| formula | space group | system | theory | remark | result |
|---|---|---|---|---|---|
| Rh2Ga2Ge | P-3m1 | V_Ge[0], 30 atoms/cell | PBEsol+DMFT | - | largest screened d-shell local moment in the paramagnetic phase 0.057 Bohr magnetons; largest equal-time local magnetic moment of any d shell 1.173 Bohr magnetons |
| (10-11)-oriented ZrMn6Ge6 surface | P6/mmm | slab thickness = 3.8 Å | PBEsol+DMFT | - | largest screened d-shell local moment in the paramagnetic phase 2.890 Bohr magnetons; largest equal-time local magnetic moment of any d shell 3.214 Bohr magnetons |
| Ni6Zn2N | - | film, in (111) orientation,, ≈12-Å-thick layer with the outermost Ni substituted by Co, indices in the ordered crystal's lattice basis | PBEsol+DMFT | - | largest screened d-shell local moment in the paramagnetic phase 0.980 Bohr magnetons; largest equal-time local magnetic moment of any d shell 1.628 Bohr magnetons; quasiparticle mass enhancement factor m*/mb 3.198 |
| (100)-oriented orthorhombic BiMnO3 surface | - | slab thickness = 5.6 Å | PBEsol+DMFT | - | largest screened d-shell local moment in the paramagnetic phase 3.891 Bohr magnetons; largest equal-time local magnetic moment of any d shell 3.975 Bohr magnetons |
| RhMnSe4 | P2/m | - | PBEsol+DMFT | - | largest screened d-shell local moment in the paramagnetic phase 3.167 Bohr magnetons; largest equal-time local magnetic moment of any d shell 3.401 Bohr magnetons |
| MnN | Fm-3m | - | PBEsol+DMFT | not the ground state | largest screened d-shell local moment in the paramagnetic phase 2.987 Bohr magnetons; largest equal-time local magnetic moment of any d shell 3.298 Bohr magnetons |
| Hf4Nb2Al3C3 | C2/c | In_Al (site 2 of 2), 1/6 substitution | PBEsol+DMFT | - | largest screened d-shell local moment in the paramagnetic phase 0.110 Bohr magnetons; largest equal-time local magnetic moment of any d shell 1.693 Bohr magnetons |
| (100)-oriented Cd4MnS4Se surface | I-4 | slab thickness = 9.2 Å | PBEsol+DMFT | - | largest screened d-shell local moment in the paramagnetic phase 4.751 Bohr magnetons; largest equal-time local magnetic moment of any d shell 4.777 Bohr magnetons |
| V2PdAuS4 | P-3m1 | In_V, 1/8 substitution | PBEsol+DMFT | - | largest screened d-shell local moment in the paramagnetic phase 0.881 Bohr magnetons; largest equal-time local magnetic moment of any d shell 1.940 Bohr magnetons |
| Na2Te3Mo3O16 | C2 | neutral Li interstitial, 24-atom cell | PBEsol+DMFT | - | largest screened d-shell local moment in the paramagnetic phase 0.710 Bohr magnetons; largest equal-time local magnetic moment of any d shell 1.636 Bohr magnetons |
| MnPt2Zn8 | Immm | (010) surface, 3.5 Å film | PBEsol+DMFT | not the ground state | largest screened d-shell local moment in the paramagnetic phase 3.844 Bohr magnetons; largest equal-time local magnetic moment of any d shell 3.883 Bohr magnetons |
| La4Ni3O8 | I4/mmm | Pb substituting for Ni (site 2 of 2), 1 in 6 | PBEsol+DMFT | - | largest screened d-shell local moment in the paramagnetic phase 0.754 Bohr magnetons; largest equal-time local magnetic moment of any d shell 1.056 Bohr magnetons |